Computed values

Calculations on Co$_{Ga}$ in wurtzite gallium mononitride [P6$_3$mc] (charge 0, spin 2, about Cs symmetry, nucleus: N with 1 Co at 1.94 Å and 3 Ga at 1.94 to 1.96 Å, 1.94 Å from the atom with the most spin) with DD-PBE0 on HSE06 geometries yield a ¹⁴N Fermi contact hyperfine constant of 6.59 MHz, a dipolar hyperfine coupling T of ¹⁴N (A∥ = A$_{iso}$ + 2T) of 1.61 MHz, a C$_Q$(¹⁴N) of -0.41 MHz and a net unpaired spin inside the atomic Voronoi polyhedron of 0.205 electrons.
With PBEsol on HSE06 geometries, we obtain for C$_{N}$ in hexagonal boron nitride (at the measured lattice, charge 0, spin 1/2, about D3h symmetry, nucleus: N with 3 B at 1.45 Å, 3.61 Å from the atom with the most spin, mean of 6 alike) a ¹⁴N Fermi contact hyperfine constant of 0.36 MHz, a dipolar hyperfine coupling T of ¹⁴N (A∥ = A$_{iso}$ + 2T) of 0.35 MHz, a C$_Q$(¹⁴N) of 0.16 MHz and a net unpaired spin inside the atomic Voronoi polyhedron of 0.005 electrons.
Calculations on the B$_{Si}$–H$_{i}$ pair in sinoite (disilicon dinitride oxide) (charge +1, spin 1/2, about C1 symmetry, nucleus: N with 1 B at 1.52 Å and 2 Si at 1.73 to 1.74 Å, 2.57 Å from the atom with the most spin) with PBEsol on HSE06 geometries yield a ¹⁴N Fermi contact hyperfine constant of 2.79 MHz, a dipolar hyperfine coupling T of ¹⁴N (A∥ = A$_{iso}$ + 2T) of 6.33 MHz, a C$_Q$(¹⁴N) of -1.46 MHz and a net unpaired spin inside the atomic Voronoi polyhedron of 0.127 electrons.
Calculations on interstitial H next to interstitial O in beta-Si3N4 [P63/m] (charge 0, spin 1/2, about C1 symmetry, nucleus: N with 3 Si at 1.74 Å, 2.53 Å from the atom with the most spin) with HSE06 (remark: this charge is never the stable one) yield a ¹⁴N Fermi contact hyperfine constant of 2.80 MHz, a dipolar hyperfine coupling T of ¹⁴N (A∥ = A$_{iso}$ + 2T) of 3.07 MHz, a C$_Q$(¹⁴N) of -2.39 MHz, a η$_{EFG}$ of 0.07, a net unpaired spin inside the atomic Voronoi polyhedron of 0.050 electrons and an integrated s spin density inside the atomic PAW sphere of 0.002 electrons.
With PBEsol on HSE06 geometries, we obtain for C$_{i}$ in wurtzite aluminium nitride [P6$_3$mc] (charge 0, spin 1, about Cs symmetry, nucleus: N with 1 C at 1.31 Å and 2 Al at 1.81 to 1.86 Å, 1.31 Å from the atom with the most spin) (remark: the ground state is unsure) a ¹⁴N Fermi contact hyperfine constant of 3.16 MHz, a dipolar hyperfine coupling T of ¹⁴N (A∥ = A$_{iso}$ + 2T) of 7.75 MHz, a C$_Q$(¹⁴N) of 1.06 MHz and a net unpaired spin inside the atomic Voronoi polyhedron of 0.609 electrons.
Calculations on N$_{i}$ in monoclinic hafnium dioxide (charge 0, spin 1/2, about C1 symmetry, nucleus: N with 1 O at 1.39 Å and 3 Hf at 2.19 to 2.77 Å, part of the defect and with the most spin) with r2SCAN on HSE06 geometries (remark: in a test radical the isotropic part was over 25% off the all-electron value) yield a ¹⁴N Fermi contact hyperfine constant of 47.1 MHz and a dipolar hyperfine coupling T of ¹⁴N (A∥ = A$_{iso}$ + 2T) of 38.3 MHz.
Calculations on N$_{O}$ in m-zirconium oxide (charge +2, spin 1/2, on the O site with 3 Zr at a mean 2.09 Å, about C1 symmetry, nucleus: N with 1 O at 1.38 Å and 2 Zr at 2.15 to 2.26 Å, part of the defect and with the most spin) with r2SCAN on HSE06 geometries (remark: in a test radical the isotropic part was over 25% off the all-electron value) yield a ¹⁴N Fermi contact hyperfine constant of 57.0 MHz and a dipolar hyperfine coupling T of ¹⁴N (A∥ = A$_{iso}$ + 2T) of 39.9 MHz.
With PBEsol on HSE06 geometries, we obtain for N on C's site next to a vacancy of C in 3C-SiC [F-43m] (3C polytype, charge 0, spin 1/2, about Cs symmetry, nucleus: N with 3 Si at 1.79 to 1.80 Å, part of the defect, 3.63 Å from the atom with the most spin) a ¹⁴N Fermi contact hyperfine constant of -1.30 MHz, a dipolar hyperfine coupling T of ¹⁴N (A∥ = A$_{iso}$ + 2T) of -0.05 MHz, a C$_Q$(¹⁴N) of -1.81 MHz and a net unpaired spin inside the atomic Voronoi polyhedron of -0.001 electrons.
With r2SCAN on HSE06 geometries, we obtain for the C$_{O}$–N$_{O}$ pair in alpha-quartz silicon(IV) oxide (charge 0, spin 1/2, about C1 symmetry, nucleus: N with 1 C at 1.45 Å and 2 Si at 1.75 to 1.76 Å, part of the defect, 1.45 Å from the atom with the most spin) (remark: in a test radical the isotropic part was over 25% off the all-electron value) a ¹⁴N Fermi contact hyperfine constant of 11.0 MHz and a dipolar hyperfine coupling T of ¹⁴N (A∥ = A$_{iso}$ + 2T) of 9.38 MHz.